Simulation summary

[PBEsol on r2SCAN geometries] ScAl (Pm-3m), Au migration by the vacancy mechanism, on Sc's site, paired with a vacancy of Sc, rich limits set by the pure elements or spontaneous vacancies, ignoring other compounds (remark: the same calculation in r2SCAN missed its lab check; the whole cell distorts, so it may depend on the cell's size; an upper bound; diffusion in real samples may be far faster): diffusion activation energy at the equilibrium vacancy concentration under Sc-rich conditions = 2.44 eV, diffusion activation energy at the equilibrium vacancy concentration under Al-rich conditions = 1.50 eV